DFT results

[HSE06@PBE] Cs2PtC2 in P-3m1, (11-20) surface, 11.2 Å film: conduction band minimum below the vacuum level = 1.0 eV
[PBEsol] Ba2TaSnO6 in Fm-3m, #225: compression modulus = 141 GPa
[PBEsol] ZnSiO3 in Imm2, #44, nitrogen substitutional on oxygen (site 3 of 4), 1 out of 30: calculated width of the largest electronic gap close to EF = 1.688 eV, calculated E_LUMO − E_HOMO = 0.672 eV
[PBEsol] TiTaSi2 in Immm, #71, aluminum substitutional on silicon, 1 in every 16, with +1% equibiaxial strain parallel to (010) in the ordered crystal's frame: density of states within about 0.4 eV of the Fermi energy = 0.526 states/eV per atom
[LDA] W2MoSiGe5 in C2: ρ = 11.00 g/cm³, mean nearest-neighbor separation = 2.589 angstrom, lattice parameter a = 4.716 angstrom, cell parameter along the b axis = 8.194 angstrom, unit cell dimension c = 6.679 angstrom, angle β between the conventional lattice vectors a and c = 90.19 degrees
[PBEsol] wurtzite MgTe(10-10) surface in P63mc, #186, film thickness 4.0 Å: mean nearest-neighbor separation = 2.720 angstrom, film thickness t from the outermost nuclear positions = 1.998 angstrom, minimum interatomic distance = 2.720 angstrom
[LDA] PtPdSi2 in Pmn21, #31, neutral silicon on the platinum site, +1.6% biaxial epitaxial strain on (001) (ordered-phase indexing), 32-atom simulation cell, elemental phases as reference: E_form = 3.1 eV
[PBEsol] Y2InCu in P4/mmm, #123, neutral copper vacancy defect, calculated in a cell of 32 atoms: density of states within about 0.4 eV of the Fermi energy = 0.884 states/eV per atom
[PBEsol] In5NP3As in Imm2, (010) surface, 6.1 Å film (remark: doubtful: the gap is so narrow that the bands may be crossed or inverted): calculated E_gap = 0.1 eV
[rev-vdW-DF2] NbMoSe2Te2 in P3m1, #156: lattice parameter a = 3.487 angstrom, unit cell dimension c = 13.51 angstrom
[r2SCAN+D3(BJ)] MoW2S6 in Cm, sheet, 2 layers: effective mass of electrons = 0.36 m₀
[LDA] Ga4SbP3 in P-43m, Se substituting for P, 1 in 12 (remark: doubtful): M_tot per cell = 0.000 Bohr magnetons, maximum site-projected spin moment = 0.000 Bohr magnetons
[PBE] NaLiTaNbO6 in R3, #146, potassium substitutional on sodium, 1 out of 4: calculated width of the largest electronic gap close to EF = 3.114 eV, calculated E_LUMO − E_HOMO = 3.114 eV
[HSE06] defect chalcopyrite CdAl2Te4: calculated width of the largest electronic gap close to EF = 2.438 eV, calculated E_LUMO − E_HOMO = 2.438 eV
[PBEsol] SnSiS2Se2 in C2, #5, bismuth substitutional on silicon, in-plane biaxial strain of +3%, (001)-oriented ({110} in the tetragonal setting), 1 of 5 sites doped: M_tot per cell = 1 Bohr magnetons, maximum site-projected spin moment = 0.148 Bohr magnetons
[PBEsol+D3] Li3AgBe4P4 in I4mm, #107, neutral phosphorus vacancy defect (site 2 of 3), calculated in a cell of 24 atoms (remark: doubtful): M_tot per cell = 0.000 Bohr magnetons, maximum site-projected spin moment = 0.000 Bohr magnetons
[vdW-DF-cx] WMo3Se6Te2 in P3m1, neutral W-on-Se antisite (site 2 of 6), 36-atom cell, from the pure elements (remark: doubtful: it includes the strain energy of another functional's geometry): E_form = 5.5 eV
[PBE] YGaAl2N4 in P3m1, #156, neutral nitrogen vacancy defect (next to 3 Al and 1 Ga), calculated in a cell of 32 atoms (remark: doubtful): M_tot per cell = 0.498 Bohr magnetons, maximum site-projected spin moment = 0.045 Bohr magnetons
[CHGNet 0.3.0+D3(BJ) (machine-learned potential)] W2S3Te in Pmc21, #26: mean atomic volume = 19 Å3/atom
[WC] ZnAg3(0001) surface in P63/mmc, #194, film thickness 6.9 Å (remark: doubtful): density of states within about 0.2 eV of the Fermi energy = 0.287 states/eV per atom
[LDA] Ti4NbReIr2 in R-3m, neutral Re vacancy, 32-atom cell, from the pure elements: E_form = 2.0 eV
[PBEsol] NbVB4 in Immm, #71: average distance from V to its 12 nearest neighbors = 2.361 angstrom
[PBEsol] GaAlN2 in R-3m, #166: calculated width of the largest electronic gap close to EF = 1.991 eV, calculated E_LUMO − E_HOMO = 1.991 eV
[SevenNet-0 (machine-learned potential)] HfZrO4 in Cmmm, #65, scandium substitutional on hafnium, 1 out of 4: energy of substitution = 2.4 eV
[MACE-MPA-0+D3(BJ) (machine-learned potential)] GeSiO4 in I41md, (110) surface, 4.3 Å film: specific surface energy = 1.3 J m⁻²
[PBEsol] HfTiO4 in Pmn21, N substituting for O (site 1 of 4), 1 in 16: lattice parameter a = 3.903 angstrom, cell parameter along the b axis = 6.240 angstrom, unit cell dimension c = 9.170 angstrom, average distance from the dopant site to its 3 nearest neighbors = 2.049 angstrom, relative change in volume per atom = 0.461 %
[PBE] CoCu2 in I4/mmm, #139: density of states within about 0.2 eV of the Fermi energy = 0.811 states/eV per atom, average electron speed at the Fermi level = 3.560 10⁵ m/s, spin polarization P close to the Fermi level = -62.05 %, maximum site-projected spin moment = 1.667 Bohr magnetons, arithmetic mean of the Voigt and Reuss shear moduli = 54.73 GPa, aggregate Young's modulus Y (VRH) = 146.7 GPa
[PBEsol] SnSiO4(0 1 0) surface in Cmmm, #65, film thickness 12.9 Å: VBM depth below vacuum = 7.3 eV
[PBEsol] Ti2NbVO8 in C222: mean atomic volume = 12 Å3/atom
[PBE] Sc4AlN5 in C2/m, #12: calculated width of the largest electronic gap close to EF = 0.241 eV, calculated E_LUMO − E_HOMO = 0.241 eV
[PBE] ZnAl2(10-10) surface in P-3m1, #164, film thickness 14.5 Å: specific surface energy = 0.9 J m⁻²
[PBE+D3(BJ)] NbSe2 in P63/mmc, #194, freestanding sheet, 4 ML: mean nearest-neighbor separation = 2.593 angstrom, z_max − z_min of the atomic positions = 22.36 angstrom, mean interlayer distance = 6.326 angstrom